DFT results

(001)-oriented silicon with a clean 2×1 surface, reaction GeH3SiH3(g) → GeH2SiH3* + H* (dissociative adsorption) at facing atoms of two dimer rows (bare Si and bare Si), simulation cell of area 2.36 nm²
functional: r2SCAN+rVV10
remark: a state with two lone dangling bonds may have a lower, spin-polarized form
post-reaction bond distance R(Ge-Si) of the newly formed bond: 2.38 Å
post-reaction bond distance R(H-Si) of the newly formed bond: 1.49 Å